formula; space group; theory; photon energy at which the interband ε2 reaches 1 for the best-conducting or the mean polarization [eV]
trigonal YGaI; P-3m1, no. 164; r²SCAN, for the best-conducting or the mean polarisation; 0.62